Computed values

wurtzite GaN co-doped with Mg (4.17% of cation sites) and Zr (4.17% of cation sites), fully relaxed, single Ga44Mg2Zr2N48 SQS, single domain by DFT (PBEsol) (remark: not checked against measurements) -> elastic constant C11 321 GPa, elastic constant C12 128 GPa, elastic constant C13 99 GPa, elastic constant C33 342 GPa, elastic constant C44 85 GPa
a vacancy of B beside an adatom of H in free-standing monolayer h-BN by rev-vdW-DF2 (remark: the conduction band edge is a weakly bound state; an unsure charge correction; such values missed their lab check) -> transition level below conduction band (-1/-2) -0.56 eV
niobium nitride [Fm-3m, no. 225], under (110)[1-10] shear, all other stress components relaxed by RPBE (remark: in r2SCAN the structure is unstable, or nearly so, even before it's strained) -> true shear stress (at 1.4% shear strain) 3.44 GPa, true shear stress (at 3.5% shear strain) 8.03 GPa, true shear stress (at 7% shear strain) 14.6 GPa, true shear stress (at 10.5% shear strain) 19.2 GPa, true shear stress (at 14% shear strain) 21.3 GPa, true shear stress (at 17.5% shear strain) 21.8 GPa
zinc-blende InP [F-43m], Rh on In's site by r²SCAN+rVV10 with HSE06 band edges (remark: less sure for a partly filled d or f shell; a charge may not be stable) -> transition level above valence band (+2/+1) 0.19 eV, transition level below conduction band (+2/+1) 1.22 eV
gaseous AsMe2, name: dimethylarsenic by PBE0-D3(BJ)//ωB97X-D3(BJ) (remark: not checked against measurements) -> vertical ionization energy 7.99 eV, vertical electron affinity 0.48 eV, adiabatic electron affinity 0.57 eV, anion vertical detachment energy 0.58 eV
wurtzite AlN with 6.25% B on the cation sublattice, no applied stress, one quasirandom Al45B3N48 supercell, single-domain homogeneous reversal by way of the h-BN-type structure by r²SCAN+rVV10 -> volume per cation site (at the transition state) 19.10 Å³, c/a ratio (at the transition state) 1.316, computed band gap (at the transition state) 3.7 eV
Ir [Fm-3m], B migration by the interstitial mechanism by PBEsol + harmonic transition-state theory on rescaled r²SCAN geometries and vibrations (remark: the same calculation in r2SCAN missed its lab check on diffusivities) -> log10 of the diffusivity in m²/s (100 °C) -38.7, log10 of the diffusivity in m²/s (400 °C) -24.1, log10 of the diffusivity in m²/s (800 °C) -17.4, activation energy of diffusion (Arrhenius slope at 400 °C) 2.43 eV, log10 of the diffusion prefactor D0 in m²/s (400 °C) -6.0
thermal ALD of ruthenium on the (0001) surface of ruthenium by sequential exposure to (η4-buta-1,3-diene)(η6-ethylbenzene)ruthenium(0) and (CH3)2NNH2, doses: 10 Pa for 2 s then 100 Pa for 10 s, with 5 s purges, PhEt: ethylbenzene by a mean-field microkinetic model on RPBE//rev-vdW-DF2 (worse than guessing on published processes) (remark: this model missed its lab check; the precursor already loosens a ligand as it lands; the model has no sink for the precursor's carbon, so any that stays limits growth; no sign that the precursor is stable) -> highest temperature of the ALD window (scanned from 50 to 400 °C) 400 °C